Formula & Space group & System & Method & Remark & Result \\
\hline
amorphous Al2O3 with 7.2 OH per nm² & - & tricarbonyl(cycloheptatriene)molybdenum adsorbed on a full inhibitor layer of bis(dimethylamino)dimethylsilane (bound by SiMe2(NMe2)2 + H* → SiC4H12N* + C2H7N; 1.8 per nm²), less one molecule per cell,, 1.11 nm² cell & transition-state theory on ωB97M-V//r²SCAN+rVV10 & not checked against measurements; one patch of a glass that a learned potential made; the slab has a lower form; with estimated vibrations & k$_B$ T² d ln k$_{des}$/dT for molecular desorption at 250 °C 1.05 eV; common logarithm of k$_{des}$ in s⁻¹ for the molecularly adsorbed species leaving intact at 150 °C 6.7; common logarithm of k$_{des}$ in s⁻¹ for the molecularly adsorbed species leaving intact at 250 °C 9.1; common logarithm of k$_{des}$ in s⁻¹ for the molecularly adsorbed species leaving intact at 350 °C 10.7 \\
W2N & I41/amd & randomly placed N vacancies, 6.2 per 100 lattice sites, or 19% of the N sites & LDA on PBEsol geometries & - & g(E$_F$), electronic density of states per atom at the Fermi level 0.47 states/(eV atom) \\
α-cristobalite SiO2(101) with 4.9 single silanols per nm² & - & etch step (*O)3TiF + H2O(g) → (*O)2TiF(OH)···*OH (H2O adding across the Ti-O back bond; Ti in place of the reacting Si atom), 1.63 nm² cell & transition-state theory on rev-vdW-DF2//r²SCAN+rVV10 & r2SCAN+rVV10 missed its lab check on barriers & log₁₀ of the barrier-crossing rate (s⁻¹ per free site) from the gas phase at 25 °C and 1 Torr 1.4; log₁₀ of the barrier-crossing rate (s⁻¹ per free site) from the gas phase at 250 °C and 1 Torr 1.7; log₁₀ of the barrier-crossing rate (s⁻¹ per free site) from the gas phase at 600 °C and 1 Torr 1.9; log10 of the rate constant in s⁻¹ for reaction from the adsorbed state at 25 °C 3.8; log10 of the rate constant in s⁻¹ for reaction from the adsorbed state at 250 °C 7.8; log10 of the rate constant in s⁻¹ for reaction from the adsorbed state at 600 °C 9.9 \\
bare rutile TiO2(110) & - & ligand transfer O* + NbF5 → O-NbF4* + F*, which hands F to a top Ti atom (originally bonded to 5 O), 1.15 nm² cell & r²SCAN+rVV10 & sensitive to the slab's thickness & ZPE correction to E$_a$ (from the adsorbed state) -0.01 eV; zero-point energy correction to the transition-state energy, relative to the separated reactants 0.03 eV; zero-point vibrational energy correction to the adsorption energy before reaction 0.04 eV; change in zero-point energy from the separated reactants to the product 0.04 eV \\
PH$_3$ on Ru(0001)-(1×1)-H with H in fcc hollow sites & - & molecular adsorbate, areal density 0.99 nm⁻² & RPBE & - & min. d(P–Ru), adsorbate P to surface Ru 2.32 Å \\
180° domain wall of (100) orientation in Zr$_{0.75}$Hf$_{0.25}$O$_2$ in its polar orthorhombic Pca2_1 structure & - & with the tetragonal pattern kept and the polar layers shifted by half a cell, cations ordered with one Hf in each 12-atom cell & LDA on r²SCAN+rVV10 geometries & not checked against measurements; the cell's two walls may interact & domain wall energy per unit area 446.4 mJ/m²; barrier for rigid one-step wall motion, O staying in its cation tetrahedron 21.4 mJ/m² \\
Co & P6$_3$/mmc & randomly distributed C interstitials, 12.0 for every 100 sites of the host lattice, starting from ferromagnetic order & GGA-PBEsol & - & estimated relative weight of Co states in the Fermi-level PDOS 99 %; estimated relative weight of C states in the Fermi-level PDOS 1 % \\
Sc(cyclo[CCHCHCHCH])CpCl adsorbed on Al/Sc-terminated Al3Sc(111) & - & - & rev-vdW-DF2 & - & Bader charge on the adsorbate (net) -1.17 e; ΔΦ$_{ads}$ at an area of 2.03 nm² per adsorbate -0.30 eV; ω$_{max}$ of the adsorbate (harmonic) 3146 cm⁻¹ \\
third intermediate in the aqueous cleavage of the Si-N bond of SiF3-NHSiH3 (a cluster model of silicon nitride) by OH⁻ with N(CH3)4⁺ & - & 3 further explicit waters, etchant at 1 mol/L, its parts already together, associative path; at this point: adduct & ωB97M-V/SMD//B3LYP-D4 & - & Si-N Wiberg bond order (bond to the leaving group) 0.34; q$_{IAO}$(central Si) 1.95 e; q$_{IAO}$(leaving N) -0.95 e; Si-O Wiberg bond order (new bond) 0.96 \\
thermal atomic layer deposition of iridium on the Ir(111) surface from Ir(EtCp)(cod) followed by HI and then H$_2$ & - & doses: 10 Pa for 2 s then 100 Pa for 10 s then 100 Pa for 10 s, with 5 s purges, cod: 1,5-cyclooctadiene & a mean-field microkinetic model on rev-vdW-DF2 (worse than guessing on published processes) & this model missed its lab check; the model has no sink for the precursor's carbon, so any that stays limits growth; no growth of Ir, with solid C favoured; that may be false, as this functional puts deposition too far uphill & net growth per cycle of iridium at a deposition temperature of 200 °C 0.00 atoms/nm²; net growth per cycle of iridium at a deposition temperature of 300 °C 0.053 atoms/nm² \\
dissociation of adsorbed Al(CH$_3$)$_2$Cl$_2$ into adsorbed Al(CH$_3$)Cl$_2$ and CH$_3$ on the Al-terminated Al$_3$Ti(110) surface & - & - & harmonic transition-state theory on rev-vdW-DF2 & this method missed its lab check on barriers & 200 °C forward rate constant, log10(k/s⁻¹) 2.1; 300 °C forward rate constant, log10(k/s⁻¹) 4.0; 400 °C forward rate constant, log10(k/s⁻¹) 5.4; base-10 logarithm of the per-site reverse rate constant in s⁻¹ at 300 °C and unit coverages 0.7 \\
gas-phase reaction Ge(NH2)(NMe2)3 → Ge(NH2)(NMe2)2 + NMe2 & - & - & a collision-limit estimate on r²SCAN-D4//PBE0-D3(BJ) & not checked against measurements & upper-limit estimate of log10(k$_∞$ / s⁻¹) at T = 200 °C -8.2; upper-limit estimate of log10(k$_∞$ / s⁻¹) at T = 300 °C -3.2; upper-limit estimate of log10(k$_∞$ / s⁻¹) at T = 400 °C 0.3 \\
isolated neutral Fe–Kr atom pair & - & lowest-lying state found, taken as positive with the positive pole at Kr & scalar-relativistic r²SCAN & - & electric dipole moment at an internuclear distance of 2 Å 3.67 D; electric dipole moment at an internuclear distance of 2.2 Å 3.40 D; electric dipole moment at an internuclear distance of 2.4 Å 3.01 D; electric dipole moment at an internuclear distance of 2.6 Å 2.54 D; electric dipole moment at an internuclear distance of 2.8 Å 2.05 D; electric dipole moment at an internuclear distance of 3 Å 1.59 D \\
2H-phase MoS$_2$ (P63/mmc) with 4.17% Nb-for-Mo substitution (dopant concentration 7.7×10²⁰ cm⁻³) & - & bulk layered host at its undoped r2SCAN+rVV10 lattice constants, regularly spaced neutral dopants, without spin-orbit effects & HSE06 on r²SCAN+rVV10 geometries & this method missed its lab check & m*$_{opt}$ along c (rigid-band model of the undoped host at the same hole density) 0.991 mₑ; optical effective mass perpendicular to the c axis of the undoped host in the rigid-band approximation at the same hole concentration 0.732 mₑ \\
pristine W(110) & - & reaction [C5H4N]* + Mo(NtBu)2(NMe2)2 → NMe2* + [C5H4N]Mo(NtBu)2(NMe2)* (Mo(NtBu)2(NMe2)2 = bis(tert-butylimido)bis(dimethylamido)molybdenum) at a full inhibitor layer of pyridine (bound by pyridine → C5H4N* + ½ H2; 4.7 per nm²), 1.48 nm² surface unit cell & optB88-vdW//r²SCAN+rVV10 & not checked against measurements; from a constrained structure, not a true saddle & E$_{TS}$ relative to the separated reactants 5.06 eV; transition-state energy relative to the adsorbed state 6.03 eV \\
the gas-phase dissociative ionization e⁻ + ClCO → CO⁺ + Cl + 2 e⁻ & - & - & CCSD(T)//ωB97X-D3(BJ) & not checked against measurements & thermodynamic threshold (T = 0 K) 14.21 eV \\
5-layer stack of BN in Ab Bc Ca Ab Ca stacking & - & sites labeled bottom to top, uppercase for anions and lowercase for cations & r²SCAN+rVV10 & not checked against measurements & avg. ESP at layer 2 atoms minus avg. ESP at layer 1 atoms (bottom-up numbering) 143.2 mV; sheet density of electrons donated by layer 1 to layer 2 above -3.26 ×10¹² cm⁻²; avg. ESP at layer 3 atoms minus avg. ESP at layer 2 atoms (bottom-up numbering) 126.1 mV; sheet density of electrons donated by layer 2 to layer 3 above -3.21 ×10¹² cm⁻²; avg. ESP at layer 4 atoms minus avg. ESP at layer 3 atoms (bottom-up numbering) 118.3 mV; sheet density of electrons donated by layer 3 to layer 4 above -3.22 ×10¹² cm⁻² \\
zinc-blende GaAs & F$\bar{4}$3m & arsenic-oxygen pair (As$_\text{Ga}$–O$_\text{As}$), charge -1, Cs symmetry, local vibrational mode: the highest of 2, an asymmetric Ga-O-Ga stretch & r²SCAN & may depend on the cell's size and k-points & fraction of the mode's kinetic energy localized on the defect's O atom 0.90; greater of the fractional contributions to the mode kinetic energy from the 2 Ga neighbours 1.87 Å away from the O of the defect 0.05; squared amplitude of the normalised mass-weighted eigenvector on a Ga atom 1.87 Å from the defect O, smaller of 2 such values 0.05; angle between ⟨110⟩ and the displacement of the defect O atom 0 deg \\
amorphous multicomponent oxide with In, Ga and Zn cations in a mole ratio of 1:3:2 & - & O atom (neighbours Ga at 1.86 Å (which has 3 O), Zn at 2.00 Å (4 O), Zn at 2.10 Å (5 O), In at 2.19 Å (5 O); 2.54 Å from the defect) at an O vacancy (charge +1; the missing O was bonded to 2 Ga and 1 Zn; nearest metals Ga at 1.8 Å, Ga at 1.8 Å, Zn at 2.1 Å, Ga at 2.9 Å and Zn at 3.5 Å) & r²SCAN & a learned potential made the glass; this form is never the stable one in HSE06 & s-channel spin population in the atom's projector augmented-wave sphere 0.004 electrons; atomic p spin population (PAW sphere) 0.073 electrons \\
baddeleyite-type HfO$_2$ & - & osmium substitutional on hafnium, most stable geometry for each charge state & HSE & the supercell may bias an open shell's anisotropy; not checked against measurements & CTL (+1/0) referenced to the valence band edge, cell volume changed hydrostatically by -1.5% 2.672 eV; CTL (+1/0) referenced to the valence band edge, cell volume changed hydrostatically by +1.5% 2.668 eV; Fermi level above E$_V$ at which the stable charge state changes between +1 and 0, with -2% biaxial strain in the (001) plane 2.800 eV; Fermi level above E$_V$ at which the stable charge state changes between +1 and 0, with +2% biaxial strain in the (001) plane 2.593 eV; ε(+1/0) − E$_{VBM}$ under [100] uniaxial stress at -1% strain 2.696 eV; ε(+1/0) − E$_{VBM}$ under [100] uniaxial stress at +1% strain 2.621 eV \\
isolated neutral Ca–Tc atom pair & - & lowest electronic state found, unrestricted calculation & scalar-relativistic Hartree-Fock & unlike r2SCAN's & net number of unpaired electrons at 1.6 Å 3 \\
the reaction SiI3* → SiI2* + I* on Si-terminated tetragonal MoSi2(112) & - & - & harmonic transition-state theory on rev-vdW-DF2 & this method missed its lab check on barriers & 200 °C forward rate constant, log10(k/s⁻¹) 10.7; 300 °C forward rate constant, log10(k/s⁻¹) 11.2; 400 °C forward rate constant, log10(k/s⁻¹) 11.5 \\
gaseous TeMe(SH)⁻ & - & doublet, anion of: methyl(sulfanyl)tellurium & ωB97X-D3(BJ) & - & d(Te–C) 2.143 Å; d(Te–S) 2.917 Å; ∠C–Te–S 84 deg \\
the gas-phase dissociative electron attachment e⁻ + ZnHBr → ZnH + Br⁻ & - & - & r²SCAN-D4//ωB97X-D3(BJ) & not checked against measurements & thermodynamic threshold (T = 0 K) 0.74 eV \\
gas-phase dissociation V(OMe) → V + OCH3 & - & - & CCSD(T)//ωB97X-D3(BJ) & not checked against measurements; a ground state's spin is unsure & ΔE$_{diss}$(0 K) 3.88 eV \\
aqueous-phase H$_3$O⁺-promoted hydrolysis of the Si–N linkage in a Si(OSiH$_3$)$_3$-NHSiH$_3$ cluster representing silicon oxynitride & - & 3 extra explicit H2O, [etchant] = 1 M, associative pathway & r²SCAN-D4/SMD//B3LYP-D4 & this method missed its lab check & Gibbs energy change ΔG for forming the prereaction complex from the separated reactants at 25 °C 34.2 kJ/mol; G$_{rel}$ of the 1st TS (forming Si–O bond, 25 °C, zero at separated reactants) 58.0 kJ/mol; G(adduct intermediate) − G(separated reactants) at 25 °C 37.0 kJ/mol; Gibbs free energy of TS2 (Si–N bond cleavage with H transfer) relative to the separated reactants at 25 °C 51.4 kJ/mol; ΔG of the product complex vs. separated reactants (25 °C) -25.2 kJ/mol \\
polar orthorhombic Hf$_{0.5}$Zr$_{0.5}$O$_2$ (space group Pca2_1) with 3.12% of the cations replaced by In and 3.12% by Ta & - & stress-free boundary conditions, one quasirandom Hf$_{15}$Zr$_{15}$InTaO$_{64}$ simulation cell, whole-cell polarization switching that swaps polar and spacer layers & GGA-PBEsol & the same calculation in r2SCAN+rVV10 missed its lab check; another path to the same state is lower; real films switch at far lower fields & intrinsic coercive field from the maximum slope of the switching path, forward 14.7 MV/cm; intrinsic coercive field from the maximum slope of the switching path, backward 15.0 MV/cm \\
HfO$_2$ on SiO$_2$/Si(001) & - & mean line of the regular O atoms inside the amorphous HfO2 in a stack & PBEsol ΔSCF on HSE06 geometries & one small model of the interface; includes this model's interface dipole & O 1s binding energy relative to the Si valence band maximum, calibrated to one experimental peak 531.12 eV \\
freestanding (110)-oriented film of rocksalt MgO (Fm-3m, 16 cation layers thick) & - & zero adsorbate coverage & PBEsol on r²SCAN+rVV10 geometries & not checked against measurements & surface energy γ (mean of both faces) 2.37 J m-2; energy relative to the bulk rock salt (Fm-3m) phase 228.7 meV per cation; size of the vacuum-level shift from one face to the other 0.00 eV \\
amorphous multicomponent oxide with In, Ga and Zn cations in a mole ratio of 1:4:1 & - & Ga atom (bonded to 4 O; 3.38 Å from the defect) at interstitial H (charge -1; as H on metal; nearest metals Ga at 1.6 Å, Zn at 2.5 Å, Ga at 2.7 Å, In at 2.9 Å and In at 3.3 Å) & LAK on r²SCAN geometries & such values missed their lab check; a learned potential made the glass; usually not the lowest form at this charge & ⁷¹Ga quadrupolar coupling constant C_Q 20.2 MHz \\
diamond cubic Si & Fd-3m & interstitial Ca, net spin 0 μB at charge +2 and 1 μB at charge +1 & r²SCAN & the carrier changes its orbital on the way; depends on the cell's size; from an extrapolated curve; such barriers missed their lab check, and real ones can be far lower & height of the crossing point above the initial-state minimum in the configuration coordinate diagram, hole capture at q = +1 1.61 eV \\
polar orthorhombic Hf$_{0.5}$Zr$_{0.5}$O$_2$ (space group Pca2_1) with 6.25% of the cations replaced by La and 6.25% by Ta & - & film orientation (001), -2% biaxial strain, Hf$_{14}$Zr$_{14}$La$_2$Ta$_2$O$_{64}$ simulation cell, one quasi-random structure & r²SCAN+rVV10 & - & average Born effective charge of La 4.38 e; average Born effective charge of Hf 5.27 e; average Born effective charge of Zr 5.36 e; average Born effective charge of Ta 6.25 e; average Born effective charge of O -2.66 e \\